MACE-MPA-0 (machine-learned potential) gives the (010) surface of TbNbO4 [C2/c] (11.0 Å film) a surface energy of 1.04 J/m^2.
HISS predicts that Sn_{Ga} in Zr2GaSb3 [P-4m2, tetragonal] (1 of 4 replaced) has a mean density of states in a window of roughly ±0.4 eV centred on E_F of 0.270 states/eV per atom.